Task: estimate the r²SCAN ΔSCF on r²SCAN+rVV10 geometries result for a C atom (in a molecule with no bond to the surface; bonded to 3 H and Si; one of 6 alike) of intact adsorbed SiMe3(NHSiMe3) on OH/H-terminated Si(100)-(2×1) (one of each per dimer, all OH on the same side of the dimer row) (surface coverage 0.85 nm⁻²) (remark: not checked against measurements; the surface is metastable, as it has a lower form).
Answer: core-level C 1s binding-energy shift (relative to C bonded to 3 H and Si in gaseous SiMe3(NHSiMe3)) -0.67 eV, initial-state part of the C 1s shift (relative to C bonded to 3 H and Si in gaseous SiMe3(NHSiMe3)) 0.21 eV and final-state (screening) part of the C 1s shift (relative to C bonded to 3 H and Si in gaseous SiMe3(NHSiMe3)) -0.88 eV

Task: estimate the r²SCAN ΔSCF on r²SCAN+rVV10 geometries result for a C atom (bonded to O and 2 C, and to N of the surface) of intact adsorbed acetone on amorphous Si2N2O with 1.7 NH2, 3.4 OH and 3.4 NH per nm² (coverage 0.85 per nm²) (remark: not checked against measurements; one small patch, and a learned potential made the glass; the surface is metastable, as it has a lower form).
Answer: core-level C 1s binding-energy shift (relative to C bonded to O and 2 C in gaseous acetone) -0.98 eV, initial-state part of the C 1s shift (relative to C bonded to O and 2 C in gaseous acetone) 0.67 eV and final-state (screening) part of the C 1s shift (relative to C bonded to O and 2 C in gaseous acetone) -1.65 eV

Task: estimate the r²SCAN ΔSCF on r²SCAN+rVV10 geometries result for a C atom (bonded to 3 H and Si; one of 3 alike) of intact adsorbed SiMe3Cl on pristine monoclinic HfO2(001) (surface coverage 0.95 nm⁻²) (remark: not checked against measurements; the surface is metastable, as it has a lower form; at best metastable, as a reacted form is lower; a bond of the surface opens).
Answer: C 1s core-level shift with respect to C bound to 3 H and Si in gaseous trimethylchlorosilane 0.22 eV, initial-state C 1s binding energy shift vs. C bonded to 3 H and Si in gas-phase SiMe3Cl 1.15 eV and ΔBE_FS(C 1s) vs. C bonded to 3 H and Si in gas-phase (CH3)3SiCl -0.93 eV

Q: What does PBEsol ΔSCF on r²SCAN+rVV10 geometries give for a C atom (in C5H4N; bonded to H and 2 C; 3.7 Å above the adsorbate-free surface's top heavy atom) of reacted pyridine (split into C5H4N (on O and Pt) and H (on Pt)) on 0.25 ML O(fcc)/Pt(111)-(2×2) (surface coverage 0.94 nm⁻²) (remark: not checked against measurements; other products may be lower)?
A: The core-level C 1s binding-energy shift (relative to C bonded to H and 2 C in gaseous pyridine, 1.39 and 1.39 Å from its heavy neighbours, after adding the adsorbate-free surface's work function) is -0.91 eV.

Q: What does PBEsol ΔSCF on r²SCAN+rVV10 geometries give for a C atom (bonded to H and 2 C, and to 3 W of the surface) of intact adsorbed tricarbonyl(1,3-cyclohexadiene)ruthenium on bare W(110) (coverage 0.88 per nm²) (remark: not checked against measurements; partly dissociated, with a bond stretched by over 18%)?
A: The core-level C 1s binding-energy shift (relative to C bonded to H, 2 C and Ru in gaseous Ru(chd)(CO)3, 1.43, 1.51 and 2.22 Å from its heavy neighbours, after adding the adsorbate-free surface's work function) is -0.34 eV.

Q: What does PBEsol ΔSCF on r²SCAN+rVV10 geometries give for a C atom (in C6H16HfN2; bonded to 3 H and N; C-N 1.47 Å) of reacted Hf(NEtMe)4 (split into C6H16HfN2 (on O and Si) and 2 × C3H8N (on Si)) on dried a-SiO2 with strained, exposed Si atoms and 1.4 free OH groups per nm² (surface coverage 0.69 nm⁻²) (remark: not checked against measurements; one small patch, and a learned potential made the glass; the surface is metastable, as it has a lower form; other products may be lower)?
A: The C 1s CLS referenced to C bonded to 3 H and N in free Hf(NMeEt)4, average of 4 like atoms is -0.22 eV.

Task: estimate the r²SCAN ΔSCF on r²SCAN+rVV10 geometries result for a C atom (bonded to 3 H and N; one of 6 alike) of intact adsorbed HfCp(NMe2)3 on clean (110) surface of tantalum (surface coverage 0.81 nm⁻²) (remark: not checked against measurements; partly dissociated, with a bond stretched by over 18%).
Answer: C 1s CLS (ref.: C bonded to 3 H and N in HfCp(NMe2)3 gas, WF of adsorbate-free surface added) -0.13 eV, initial-state part of the C 1s shift (relative to C bonded to 3 H and N in gaseous HfCp(NMe2)3, after adding the adsorbate-free surface's work function) 2.01 eV and final-state (screening) part of the C 1s shift (relative to C bonded to 3 H and N in gaseous HfCp(NMe2)3, after adding the adsorbate-free surface's work function) -2.14 eV

Q: What does r²SCAN ΔSCF on r²SCAN+rVV10 geometries give for a C atom (in C9H21O3Ti; bonded to 3 H and C; one of 6 alike) of reacted Ti(OiPr)4 (split into C9H21O3Ti (on O and Zr) and C3H7O (on Zr)) on pristine monoclinic ZrO2(-111) (surface coverage 0.56 nm⁻²) (remark: not checked against measurements; other products may be lower)?
A: The core-level C 1s binding-energy shift (relative to C bonded to 3 H and C in gaseous Ti(OiPr)4) is -0.15 eV, the initial-state part of the C 1s shift (relative to C bonded to 3 H and C in gaseous Ti(OiPr)4) is 0.79 eV and the final-state (screening) part of the C 1s shift (relative to C bonded to 3 H and C in gaseous Ti(OiPr)4) is -0.94 eV.

Q: What does r²SCAN ΔSCF on r²SCAN+rVV10 geometries give for a C atom (bonded to H and 2 C, and to Ga of the surface) of intact adsorbed acetylacetone (enol) on bare GaN(10-10) (coverage 1.01 per nm²) (remark: not checked against measurements; at best metastable, as a reacted form is lower)?
A: The C 1s core-level shift (CLS) referenced to the C with H and 2 C as bonded neighbors in an isolated Hacac molecule is -0.91 eV, the initial-state part of the C 1s shift (relative to C bonded to H and 2 C in gaseous Hacac) is 0.88 eV and the final-state (screening) part of the C 1s shift (relative to C bonded to H and 2 C in gaseous Hacac) is -1.79 eV.

Task: estimate the PBEsol ΔSCF on r²SCAN+rVV10 geometries result for a C atom (in C8H12Pt; bonded to H, 2 C and Pt) of reacted Pt(MeCp)Me3 (split into C9H15Pt (on N and Si) and H (on N)) on clean β-Si3N4(0001) surface (surface coverage 0.67 nm⁻²) (remark: not checked against measurements; the surface is metastable, as it has a lower form; other products may be lower; less sure, as electrons probably drifted into a level that the hole pulls down).
Answer: core-level C 1s binding-energy shift (relative to C bonded to H, 2 C and Pt in gaseous Pt(MeCp)Me3, a mean over 2 such atoms) 0.96 eV

Q: What does r²SCAN ΔSCF on r²SCAN+rVV10 geometries give for a C atom (in C12H33HfN4; bonded to 3 H and N; C-N 1.46 Å; one of 3 alike) of reacted Hf(NEtMe)4 (turned into C12H33HfN4 (with H from the slab, on O)) on hydroxylated (111) surface of bixbyite-type In2O3 with a bridging OH coverage of 3.4 nm⁻² (surface coverage 0.56 nm⁻²) (remark: not checked against measurements; other products may be lower)?
A: The C 1s CLS referenced to C bonded to 3 H and N in free Hf(NMeEt)4, average of 4 like atoms is -0.82 eV, the ΔE_IS(C 1s) relative to C bonded to 3 H and N in gaseous Hf(NEtMe)4, averaged over 4 such atoms is 0.13 eV and the relaxation part of the C 1s core-level binding-energy shift relative to C with 3 H and N neighbors in isolated gas-phase tetrakis(ethylmethylamino)hafnium, averaged over 4 such atoms is -0.95 eV.

Q: What does PBEsol ΔSCF on r²SCAN+rVV10 geometries give for a C atom (in C8H20N2Si; bonded to 3 H and C; C-C 1.53 Å; one of 3 alike) of reacted SiH2(NHtBu)2 (split into C8H21N2Si (on Ru) and H (on Ru)) on clean (0001) surface of ruthenium (surface coverage 0.63 nm⁻²) (remark: not checked against measurements; other products may be lower; a charge-transfer final state, so the main line may lie higher)?
A: The core-level C 1s binding-energy shift (relative to C bonded to 3 H and C in gaseous SiH2(NHtBu)2, after adding the adsorbate-free surface's work function) is -0.38 eV.